Simulation summary

* alpha-cristobalite SiO₂ (101) surface, single silanol coverage 4.9 /nm², reaction O-Fe(C5H5)* + H2S → O-Fe(SH)* + CpH (co-reactant's ligand exchange; following O-H* + FeCp2 → O-Fe(C5H5)* + CpH; the grafted Fe is bonded to one O and one OH of the surface), 1.63 nm² cell: r2SCAN+rVV10 qB(reacting Fe, TS) 1.29 e, qB(reacting S, TS) -0.38 e, qB(reacting H, TS) 0.24 e